DFT results

r²SCAN+rVV10 gives Tl3Ac2ScSe6 in C2/m, monoclinic a formation energy of -1.55 eV/atom. DFT-r2SCAN gives Fe3Ni in Cmmm a formation energy of -0.03 eV/atom. r²SCAN+rVV10 predicts that La6GaSb2 in P-62m, hexagonal has a formation energy of -0.89 eV/atom. DFT-r2SCAN gives Sc2CrZrS6 in R3, rhombohedral a formation energy of -1.76 eV/atom. r²SCAN+rVV10 gives Sr3La2PuTe6 in C2/m, monoclinic a formation energy of -1.84 eV/atom. r²SCAN+rVV10 gives Cs2TlAgBr4 in Cmcm, orthorhombic a formation energy of -1.32 eV/atom. r²SCAN+rVV10 gives Cs3Pu3SbSe8 in R-3m, rhombohedral a formation energy of -1.52 eV/atom. DFT-r2SCAN gives Pt2AgAu in C2/m a formation energy of -0.02 eV/atom.